Nb10FeRe [I4/mmm] was studied in GGA-PBEsol, where its total magnetic moment per atom equals 0.0 Bohr magnetons per atom.
W3S8O [Cmmm] (external pressure of 2 GPa) was studied in AM05, where its computed band-gap energy equals 0.0 eV.
eta-AuSn4 [Ccce] (-1.6% isotropic strain within the (010) plane) was studied in HISS+SOC, where its computed band-gap energy equals 0.0 eV.
WPd2 [Immm] (+1% isotropic strain within the (001) plane) was studied in HSE, where its computed band-gap energy equals 0.0 eV.
KAcSeTe [R3m] was studied in PET-OMat-S (machine-learned potential), where its C44 equals 14.22 GPa, its Hill-averaged Poisson ratio equals 0.250, its aggregate compressional wave velocity VP equals 2.992 km/s, its speed of sound (shear waves, polycrystal) equals 1.727 km/s and its ΘD (elastic) equals 168.9 K.
Within PET-OMat-S+D3(BJ) (machine-learned potential), HgZn7S6Te2 [P3m1] (+3% biaxial strain in the (0001) plane) is found to have a directionally averaged lattice thermal conductivity κL at 300 K of 2.922 W m⁻¹ K⁻¹, a lattice thermal conductivity perpendicular to the c axis at 300 K of 3.572 W m⁻¹ K⁻¹, a lattice contribution to the c-axis thermal conductivity at 300 K of 1.620 W m⁻¹ K⁻¹ and a mean κ_lat of the monoisotopic crystal at T = 300 K of 2.976 W m⁻¹ K⁻¹.
Within r²SCAN, Ba2SrCa7Zn2 [I4mm] (on the lattice of Ba2SrCa7Mg2) is found to have a mean NN distance of 3.705 angstrom and an average distance from the Zn site to its 8 nearest neighbors of 3.409 angstrom.
Within HSE12, Au6BSn2 [Fm-3m] is found to have a lowest q = 0 optical phonon frequency ν_opt (minus sign if imaginary) of 30.05 1/cm.
Zn6S3Te2Se [C2] was studied in r²SCAN, where its orientationally averaged effective hole mass (harmonic average) equals 0.309 m₀, its ω_max(Γ) of the simulation cell equals 291.3 1/cm and its energy relative to the composition-weighted average of Zn2STe and Zn2SSe in their P-4m2 forms equals 3.926 meV/atom.
Cs2TaSBr5 [I4mm] was studied in r²SCAN, where its computed minimum direct band gap equals 2.200 eV.
Mg3HgS2Te2 [P3m1] was studied in OFR2, where its computed minimum direct band gap equals 0.765 eV.
Within GGA-PBEsol, ZrIr2Zn [P4/mmm] is found to have a DOS near EF (about ±0.2 eV) of 0.226 states/eV per atom, a G_Hill of 88.34 GPa, a VRH-averaged elastic modulus E of 234.4 GPa, a C11 of 306.7 GPa, a C12 of 171.9 GPa and a C13 of 190.6 GPa.